Computed values

Formula  Symmetry  Case  Method  Remark  Result
non-crystalline SiO₂ on top of a single MoS₂ monolayer  -  S atom (bonded to 3 Mo at 2.38 to 2.40 Å; 2.2 Å from the defect's centre; 1.6 Å into the monolayer MoS2 from the interface) at an S vacancy with added 2 F (charge 0; 0.8 Å into the monolayer MoS2 from the interface) in a stack  PBEsol ΔSCF on HSE06+D3(BJ) geometries  atoms' shifts narrowly missed their lab check; one small model of the interface  ΔBE S 2p vs. the mean reference line in pristine monolayer MoS₂ 0.05 eV; initial-state part of the S 2p shift (relative to the mean line inside the monolayer MoS2 without the defect) 0.10 eV; final-state (screening) part of the S 2p shift (relative to the mean line inside the monolayer MoS2 without the defect) -0.05 eV
CuAu-type In₀.₅Ga₀.₅As  -  vacancy–S defect pair (V_Ga–S_As), In and Ga in alternate (001) planes (the real alloy is mostly random), charge -2, atom: S with 1 Ga at 2.35 Å and 2 In at 2.56 Å, part of the defect  r2SCAN ΔSCF  such values missed their lab check, which had only other elements; one k-point can split like atoms by about 0.3 eV  S 2p binding energy minus that of sulfur substituting for arsenic in charge state +1 -1.16 eV; initial-state contribution to the S 2p core-level shift relative to substitutional S on the As site in charge state +1 -1.31 eV; final-state contribution to the S 2p core-level shift relative to S on the As site in charge state +1 0.15 eV
diamond-cubic germanium  Fd-3m, #227  Sb–S defect pair (Sb_Ge–S_Ge), at the measured lattice, charge +1, atom: S with 3 Ge at 2.39 Å, part of the defect  r2SCAN ΔSCF  such values missed their lab check, which had only other elements; one k-point can split like atoms by about 0.3 eV  S 2p binding energy minus that of sulfur substituting for germanium in charge state 0 0.13 eV; initial-state contribution to the S 2p core-level shift relative to substitutional S on the Ge site in charge state 0 0.10 eV; final-state contribution to the S 2p core-level shift relative to S on the Ge site in charge state 0 0.03 eV
zinc-blende ZnS  -  zinc–sulfur divacancy (V_Zn–V_S), charge 0, atom: S with 3 Zn at 2.25 to 2.27 Å, 2.2 Å from the defect  r2SCAN ΔSCF  such values missed their lab check, which had only other elements  S 2p core-level binding energy shift from the defect-free crystal -0.92 eV; initial-state contribution to the S 2p core-level shift relative to the perfect crystal -0.97 eV; final-state contribution to the S 2p core-level shift relative to the perfect crystal 0.05 eV
wurtzite aluminum nitride  P6₃mc, #186  S–Ca defect pair (S_N–Ca_Al), charge 0, atom: S with 3 Al at 2.18 Å and 1 Ca at 2.47 Å, part of the defect  HSE06 ΔSCF on r2SCAN geometries  such values missed their lab check, which had only other elements  S 2p binding energy minus that of sulfur substituting for nitrogen in charge state +1 -0.77 eV
4H-silicon carbide  -  S–S defect pair (S_C–S_C), 4H polytype, charge 0, on the C site with 4 Si at 1.89 Å and the C site with 4 Si at 1.88 to 1.90 Å, atom: S with 4 Si at 2.17 to 2.54 Å, part of the defect  r2SCAN ΔSCF  such values missed their lab check, which had only other elements  S 2p binding energy minus that of sulfur substituting for carbon in charge state +2 -1.52 eV; initial-state contribution to the S 2p core-level shift relative to substitutional S on the C site in charge state +2 -1.46 eV; final-state contribution to the S 2p core-level shift relative to S on the C site in charge state +2 -0.06 eV
alpha-quartz SiO2  P3221  Al on Si's site next to S on O's site, charge +3, atom: S with 2 O at 1.60 to 1.78 Å, part of the defect  PBEsol ΔSCF on r2SCAN geometries  such values missed their lab check, which had only other elements; less sure, as charge may have moved towards the hole  S 2p binding energy minus that of sulfur substituting for oxygen in charge state 0 6.31 eV